First-principles data

[r2SCAN+rVV10] BaScSb (No. 139): largest atomic moment = 0.48 μB, magnetisation = 0.11 T, size of the spin polarisation at Fermi level = 67 %, lead of parallel spins over the best other order = 9 meV per magnetic atom
[DFT (r2SCAN)] Cs₃Rb₄GdO₅ (No. 1) (remark: the magnetic order is undecided): largest atomic moment = 6.80 μB, magnetisation = 0.24 T, lead of parallel spins over the best other order = 0.0 meV per magnetic atom
[DFT (r2SCAN)] Lu2Co (I4/mcm): largest atomic moment = 1.02 μB, magnetisation = 0.00 T, size of the spin polarisation at Fermi level = 0.0 %, lead of parallel spins over the best other order = -45 meV per magnetic atom
[r2SCAN+rVV10] U₂N₂ICl (No. 99) (remark: the magnetic order is undecided): largest atomic moment = 1.75 μB, magnetisation = 0.37 T, size of the spin polarisation at Fermi level = 100 %, lead of parallel spins over the best other order = 1 meV per magnetic atom
[r2SCAN+U] FeO2 (P42/mnm): largest atomic moment = 3.28 μB, magnetisation = 0.00 T, lead of parallel spins over the best other order = -101 meV per magnetic atom
[r2SCAN+rVV10] MnBrCl (P3m1): largest atomic moment = 4.44 μB, magnetisation = 0.00 T, lead of parallel spins over the best other order = -4 meV per magnetic atom
[DFT (r2SCAN)] Hf₂Ti₅Al₁₃ (No. 25) (remark: the magnetic order is undecided): largest atomic moment = 0.23 μB, magnetisation = 0.00 T, size of the spin polarisation at Fermi level = 0.0 %, lead of parallel spins over the best other order = -1 meV per magnetic atom
[DFT (r2SCAN)] GdPt₂Sn (No. 194) (remark: the magnetic order is undecided): largest atomic moment = 7.06 μB, magnetisation = 1.02 T, size of the spin polarisation at Fermi level = 5 %, lead of parallel spins over the best other order = 1 meV per magnetic atom